orthorhombic Al3In2As4Sb in No. 44, keeping the Ga2Al3As4Sb lattice by r2SCAN meta-GGA (remark: doubtful) => hole mass (harmonic mean over directions) 0.376 m_e
cubic NbPbCaNaO6 in No. 216, keeping the NaSrPbNbO6 lattice by GGA-PBEsol (remark: doubtful) => hole mass (harmonic mean over directions) 1.509 m_e
monoclinic C4H11NO2 in No. 14, pressure: 3 GPa by r2SCAN+D4 => hole mass (harmonic mean over directions) 1.290 m_e
rhombohedral Gd4Rb3CsTe8 in No. 166 by r2SCAN meta-GGA => hole mass (harmonic mean over directions) 0.340 m_e, shear modulus (Hill average) 17.21 GPa, Young's modulus (Hill average) 43.05 GPa, elastic constant C11 53.78 GPa, elastic constant C12 14.92 GPa, elastic constant C13 18.07 GPa